formula  system  method  remark  result
amorphous In-Zn mixed oxide with a molar In-to-Zn ratio of 5:1  In atom (bonded to 5 O; 3.31 Å from the defect) at an O vacancy holding two H (charge 0; as two H on metals; the missing O was bonded to 2 In and 1 Zn; nearest metals Zn at 1.9 Å, In at 2.2 Å, In at 2.4 Å, Zn at 3.2 Å and In at 3.4 Å)  HSE06 on r2SCAN geometries  such values missed their lab check, which had only other elements; a learned potential made the glass; the structure isn't a minimum in HSE06; the sign means little, as η is near 1  indium-115 quadrupolar coupling C_Q -205 MHz
amorphous In-Ga mixed oxide with a molar In-to-Ga ratio of 2:1  In atom (bonded to 7 O at 2.15 to 2.60 Å), defect-free, quenched sample 5  LAK on r2SCAN geometries  such values missed their lab check, which had only other elements; a learned potential made the glass  indium-115 quadrupolar coupling C_Q 204 MHz
amorphous multicomponent oxide with In, Ga and Zn cations in a mole ratio of 10:1:1  In atom (bonded to 5 O; 3.43 Å from the defect) at an O vacancy holding two H (charge +2; as one H on metal and a hydroxyl; the missing O was bonded to 3 In and 1 Ga; nearest metals Ga at 1.8 Å, In at 2.2 Å, In at 2.5 Å, In at 2.8 Å and In at 3.6 Å)  LAK on r2SCAN geometries  such values missed their lab check, which had only other elements; a learned potential made the glass; includes a lasting rearrangement of the glass; the sign means little, as η is near 1  indium-115 quadrupolar coupling C_Q 164 MHz
amorphous multicomponent oxide with In, Ga and Zn cations in a mole ratio of 3:1:1  In atom (bonded to 6 O; 3.71 Å from the defect) at an O vacancy holding one H (charge +1; as H on metal; the missing O was bonded to 2 In and 2 Zn; nearest metals Zn at 1.7 Å, Zn at 1.8 Å, In at 2.5 Å, In at 2.7 Å and Zn at 3.6 Å)  LAK on r2SCAN geometries  such values missed their lab check, which had only other elements; a learned potential made the glass  indium-115 quadrupolar coupling C_Q 169 MHz
amorphous multicomponent oxide with In, Ga and Zn cations in a mole ratio of 3:2:1  In atom (bonded to 5 O; 3.07 Å from the defect) at interstitial H (charge -1; as a hydroxyl; nearest metals In at 2.4 Å, Zn at 2.4 Å, In at 2.5 Å, Ga at 2.6 Å and In at 3.1 Å)  DFT (r2SCAN)  such values missed their lab check, which had only other elements; a learned potential made the glass; metals trap two of the electrons, and in HSE06 such forms are almost never as stable as charge +1  indium-115 quadrupolar coupling C_Q -117 MHz; EFG asymmetry parameter η 0.84
amorphous In-Ga mixed oxide with a molar In-to-Ga ratio of 3:1  In atom (with a share of the trapped electrons; neighbours O at 2.11, 2.21, 2.23 and 2.24 Å; nearest metal In at 2.81 Å; 2.28 Å from the defect) at an O vacancy holding one H (charge -1; as H on metal; the missing O was bonded to 4 In; nearest metals In at 2.0 Å, In at 2.3 Å, In at 2.3 Å, In at 2.3 Å and In at 3.6 Å)  LAK on r2SCAN geometries  such values missed their lab check, which had only other elements; a learned potential made the glass; it may ionize in a larger cell; metals trap two of the electrons, and in HSE06 such forms are almost never as stable as charge +1; the sign means little, as η is near 1  indium-115 quadrupolar coupling C_Q -322 MHz; EFG asymmetry parameter η 0.85
amorphous multicomponent oxide with In, Ga and Zn cations in a mole ratio of 2:3:1  In atom (bonded to 6 O; 2.82 Å from the defect) at an O vacancy holding two H (charge +2; as one H on metal and a hydroxyl; the missing O was bonded to 2 In and 1 Ga; nearest metals Ga at 1.8 Å, In at 2.1 Å, In at 2.5 Å, Ga at 2.9 Å and Zn at 3.1 Å)  HSE06 on r2SCAN geometries  such values missed their lab check, which had only other elements; a learned potential made the glass  indium-115 quadrupolar coupling C_Q 225 MHz
amorphous In-Zn mixed oxide with a molar In-to-Zn ratio of 1:1  In atom (bonded to 5 O; 2.67 Å from the defect) at interstitial H (charge -1; as H on metal; nearest metals In at 1.8 Å, In at 2.7 Å, Zn at 2.9 Å, In at 2.9 Å and Zn at 3.5 Å)  DFT (r2SCAN)  such values missed their lab check, which had only other elements; a learned potential made the glass; the structure isn't a minimum in HSE06; usually not the lowest form at this charge  indium-115 quadrupolar coupling C_Q -222 MHz; EFG asymmetry parameter η 0.82
amorphous In-Ga-Zn oxide (In:Ga:Zn = 3:1:2)  In atom (bonded to 6 O; 2.96 Å from the defect) at interstitial H (charge -1; as a hydroxyl; nearest metals Ga at 2.3 Å, Zn at 2.6 Å, In at 2.7 Å, Ga at 2.8 Å and In at 2.8 Å)  HSE06 on r2SCAN geometries  such values missed their lab check, which had only other elements; a learned potential made the glass; it may ionize in a larger cell; metals trap two of the electrons, and in HSE06 such forms are almost never as stable as charge +1  indium-115 quadrupolar coupling C_Q -128 MHz
amorphous multicomponent oxide with In, Ga and Zn cations in a mole ratio of 4:1:1  In atom (bonded to 4 O; 3.02 Å from the defect) at interstitial H (charge +1; as a hydroxyl; nearest metals In at 2.5 Å, Zn at 2.5 Å, In at 2.6 Å, In at 2.8 Å and In at 3.0 Å)  DFT (r2SCAN)  such values missed their lab check, which had only other elements; a learned potential made the glass; the sign means little, as η is near 1  indium-115 quadrupolar coupling C_Q -182 MHz; EFG asymmetry parameter η 0.92
underdense amorphous InGaZnO₄ of density 5.53 g/cm³  In atom (bonded to 4 O and 1 H; to 5 O without the defect; 1.92 Å from the defect) at an O vacancy with one H 3.2 Å away (charge -1; as H on metal; the missing O was bonded to 3 In and 1 Ga; the metals nearest to the vacant site are Zn at 1.4 Å, In at 1.8 Å, In at 2.3 Å, Ga at 3.0 Å and Ga at 3.5 Å)  LAK on r2SCAN geometries  such values missed their lab check, which had only other elements; a learned potential made the glass; metals trap two of the electrons, and in HSE06 such forms are almost never as stable as charge +1; includes a lasting rearrangement of the glass; the sign means little, as η is near 1  indium-115 quadrupolar coupling C_Q 233 MHz
amorphous multicomponent oxide with In, Ga and Zn cations in a mole ratio of 1:1:2  In atom (bonded to 6 O at 2.14 to 2.58 Å), defect-free, quenched sample 7  r2SCAN with semicore states  such values missed their lab check, which had only other elements; a learned potential made the glass  indium-115 quadrupolar coupling C_Q 266 MHz
amorphous In-Ga mixed oxide with a molar In-to-Ga ratio of 1:2  In atom (bonded to 5 O; 3.59 Å from the defect) at an O vacancy (charge +2; the missing O was bonded to 2 Ga; nearest metals Ga at 2.2 Å, Ga at 2.7 Å, Ga at 2.9 Å, In at 3.4 Å and In at 3.5 Å)  DFT (r2SCAN)  such values missed their lab check, which had only other elements; a learned potential made the glass; the sign means little, as η is near 1  indium-115 quadrupolar coupling C_Q 202 MHz; EFG asymmetry parameter η 0.90
amorphous In-Zn mixed oxide with a molar In-to-Zn ratio of 2:1  In atom (bonded to 5 O at 2.04 to 2.32 Å), defect-free, quenched sample 7  LAK on r2SCAN geometries  such values missed their lab check, which had only other elements; a learned potential made the glass  indium-115 quadrupolar coupling C_Q 265 MHz
amorphous multicomponent oxide with In, Ga and Zn cations in a mole ratio of 5:1:6  In atom (bonded to 5 O and 1 H; to 5 O without the defect; 2.24 Å from the defect) at an O vacancy with one H 2.7 Å away (charge -1; as H on metal; the missing O was bonded to 1 In, 1 Ga and 1 Zn; the metals nearest to the vacant site are Ga at 1.6 Å, Zn at 1.7 Å, In at 2.3 Å, Zn at 3.2 Å and Zn at 3.7 Å)  HSE06 on r2SCAN geometries  such values missed their lab check, which had only other elements; a learned potential made the glass; it may ionize in a larger cell; metals trap two of the electrons, and in HSE06 such forms are almost never as stable as charge +1  indium-115 quadrupolar coupling C_Q 202 MHz
amorphous In-Ga mixed oxide with a molar In-to-Ga ratio of 1:1  In atom (bonded to 4 O and 1 H; to 5 O without the defect; 1.84 Å from the defect) at interstitial H (charge -1; as H on metal; nearest metals Ga at 1.7 Å, In at 1.8 Å, Ga at 2.7 Å, In at 3.1 Å and Ga at 3.3 Å)  HSE06 on r2SCAN geometries  such values missed their lab check, which had only other elements; a learned potential made the glass; usually not the lowest form at this charge; includes a lasting rearrangement of the glass  indium-115 quadrupolar coupling C_Q -287 MHz